1. amorphous phase of InGaZnO4 (3 K/ps quench), Zn atom (bonded to 5 O; 2.66 Å from the defect) at interstitial H (charge +1; as a hydroxyl; nearest metals Zn at 2.3 Å, Ga at 2.4 Å, Zn at 2.4 Å, In at 2.6 Å and Zn at 2.7 Å): r2SCAN meta-GGA (remark: such values missed their lab check; a learned potential made the glass) ⁶⁷Zn quadrupole coupling constant (C_Q) -15.4 MHz, electric-field-gradient (EFG) asymmetry η 0.05
2. amorphous InGaZnO_x (In/Ga/Zn molar ratio 4/1/1), Zn atom (bonded to 4 O; 3.21 Å from the defect) at an O vacancy (charge +2; the missing O was bonded to 3 In and 1 Zn; nearest metals In at 2.4 Å, In at 2.4 Å, In at 2.5 Å, Zn at 2.5 Å and Zn at 3.2 Å): LAK on r²SCAN geometries (remark: such values missed their lab check; a learned potential made the glass) ⁶⁷Zn quadrupole coupling constant (C_Q) -14.0 MHz
3. amorphous In-Zn-O with In:Zn = 1:3, Zn atom (bonded to 4 O at 1.92 to 2.03 Å) (the higher in coupling of 2 such), defect-free, quenched sample 3: r2SCAN meta-GGA (remark: such values missed their lab check; a learned potential made the glass) ⁶⁷Zn quadrupole coupling constant (C_Q) 22.1 MHz, electric-field-gradient (EFG) asymmetry η 0.69
4. amorphous InGaZnO_x (In/Ga/Zn molar ratio 1/1/4), Zn atom (bonded to 4 O at 1.93 to 2.00 Å), defect-free, quenched sample 3: r2SCAN meta-GGA (remark: such values missed their lab check; a learned potential made the glass) ⁶⁷Zn quadrupole coupling constant (C_Q) 9.3 MHz, electric-field-gradient (EFG) asymmetry η 0.87
5. amorphous In-Ga-Zn oxide (In:Ga:Zn = 5:1:6), Zn atom (bonded to 4 O; 3.85 Å from the defect) at an O vacancy holding one H (charge +1; as H on metal; the missing O was bonded to 1 In, 1 Ga and 1 Zn; nearest metals Ga at 1.8 Å, In at 2.0 Å, Zn at 2.8 Å, In at 3.4 Å and Zn at 3.7 Å): r2SCAN meta-GGA (remark: such values missed their lab check; a learned potential made the glass; the sign means little, as η is near 1) ⁶⁷Zn quadrupole coupling constant (C_Q) 14.2 MHz, electric-field-gradient (EFG) asymmetry η 0.93
6. amorphous InGaZnO_x (In/Ga/Zn molar ratio 2/3/1), Zn atom (bonded to 4 O; 3.02 Å from the defect) at interstitial H (charge +1; as a hydroxyl; nearest metals Ga at 2.4 Å, In at 2.6 Å, In at 2.9 Å, Zn at 3.0 Å and Ga at 3.1 Å): r2SCAN meta-GGA (remark: such values missed their lab check; a learned potential made the glass; includes a lasting rearrangement of the glass) ⁶⁷Zn quadrupole coupling constant (C_Q) -3.7 MHz, electric-field-gradient (EFG) asymmetry η 0.86
7. amorphous In-Ga-Zn oxide (In:Ga:Zn = 1:3:6), Zn atom (bonded to 4 O at 1.86 to 2.04 Å), defect-free, quenched sample 3: r2SCAN meta-GGA (remark: such values missed their lab check; a learned potential made the glass; the sign means little, as η is near 1) ⁶⁷Zn quadrupole coupling constant (C_Q) 19.5 MHz, electric-field-gradient (EFG) asymmetry η 0.90
8. amorphous Ga-Zn-O with Ga:Zn = 1:5, Zn atom (bonded to 4 O; 3.22 Å from the defect) at an O vacancy (charge 0; the missing O was bonded to 1 Ga and 2 Zn; nearest metals Ga at 1.6 Å, Zn at 1.6 Å, Zn at 1.7 Å, Zn at 3.2 Å and Ga at 3.3 Å): HSE06 on r²SCAN geometries (remark: such values missed their lab check; a learned potential made the glass) ⁶⁷Zn quadrupole coupling constant (C_Q) 28.5 MHz